PBE0-D3(BJ)/SMD//B3LYP-D4 with no outer waters and a literature proton hydration energy predicts that the aqueous half-reaction [CeF3(H2O)5]⁺ + e⁻ ⇌ [CeF3(H2O)3] + 2 H2O (remark: the same calculation in ωB97M-V/SMD missed its lab check; the method's mean absolute error on like measurements is 0.38 V) has a standard reduction potential vs SHE of 1.11 V. ωB97M-V/C-PCM//B3LYP-D4 with no outer waters and a literature proton hydration energy predicts that the aqueous half-reaction [MoO2Cl2(H2O)2] + e⁻ ⇌ [MoOCl2(OH)2(H2O)]⁻ (remark: the same calculation in ωB97M-V/SMD missed its lab check) has a standard reduction potential vs SHE of 0.63 V. ωB97M-V/C-PCM//B3LYP-D4 with no outer waters and a literature proton hydration energy predicts that the aqueous half-reaction [CoCl2(H2O)4]⁺ + e⁻ ⇌ [CoCl2(H2O)4] (remark: the same calculation in ωB97M-V/SMD missed its lab check; a closed shell was kept, though an open one is lower) has a standard reduction potential vs SHE of 2.55 V. ωB97M-V/SMD//B3LYP-D4 with no outer waters and a literature proton hydration energy gives the aqueous half-reaction [Cu(C3H6NO2)(H2O)4]⁺ + e⁻ ⇌ [Cu(C3H6NO2)(H2O)] + 3 H2O (ligand, in any protonation state: L-alaninate) (remark: this method missed its lab check; the method's mean absolute error on like measurements is 0.49 V) a standard reduction potential vs SHE of 0.33 V.